Simulation summary

- C2ON2 (No. 60): r2SCAN formation energy per atom 0.03 eV atom⁻¹
- IrLi4 (No. 87): PBEsol formation energy per atom 0.06 eV atom⁻¹
- ScGeSbTe4 (No. 11): r2SCAN formation energy per atom -0.57 eV atom⁻¹
- Sn6SiO8 (No. 186): r2SCAN formation energy per atom -1.68 eV atom⁻¹
- FeCoN2 (No. 115): r2SCAN formation energy per atom 0.02 eV atom⁻¹
- MgCuN (No. 194): HSE06 formation energy per atom -0.27 eV atom⁻¹
- BF3 (No. 63): HSE06+D3 formation energy per atom -2.93 eV atom⁻¹
- WSi2 (No. 70): r2SCAN formation energy per atom -0.29 eV atom⁻¹; vs lab value: WSi2 (I4/mmm): formation enthalpy -91.8 kJ/mol, or -0.317 eV/atom
- Y6Li2N7 (No. 166): PBEsol formation energy per atom -1.51 eV atom⁻¹
- Ti6BaO13 (No. 12): r²SCANh formation energy per atom -3.35 eV atom⁻¹
- VBeF4 (No. 63): r²SCAN+rVV10 formation energy per atom -3.27 eV atom⁻¹
- LiSc3Zr4Tc16 (P3m1): r2SCAN formation energy per atom -0.27 eV atom⁻¹
- Zn4AlSbTe4 (R3m): HSE06+D3 formation energy per atom -0.45 eV atom⁻¹
- SiOS (P212121): r²SCAN+D4 formation energy per atom -1.82 eV atom⁻¹
- In2Pt3S2 (No. 166): r2SCAN formation energy per atom -0.49 eV atom⁻¹
- RbGaSi7Te12 (P1): HSE06 formation energy per atom -0.25 eV atom⁻¹